ordered In$_{0.75}$Al$_{0.25}$N in Pm, substitutional germanium impurity at the aluminum site ($\mathrm{Ge_{Al}}$), 1/4 substitution; rev-vdW-DF2 (remark: doubtful: it includes the strain energy of another functional's geometry); ΔE$_{sub}$ 2.8 eV
Al$_{2}$Se$_{3}$ (aluminium selenide) in Cc, substitutional iodine impurity at the selenium site ($\mathrm{I_{Se}}$) (site 1 of 3), 1/18 substitution; PBEsol; a-axis lattice constant 11.73 angstrom; cell parameter along the b axis 6.719 angstrom; c 7.403 angstrom; average distance from the impurity site to the 2 nearest atoms 2.652 angstrom; per-atom volume change ΔV/V$_{0}$ 1.988 %